Simulation summary

Compound, Space group, Functional, Average DOS within approximately ±0.2 eV of the Fermi level [states/eV per atom], Fermi-surface average of vF [10⁵ m/s]
LaYS2, R-3m, MS-PBEl, 0.494, 6.403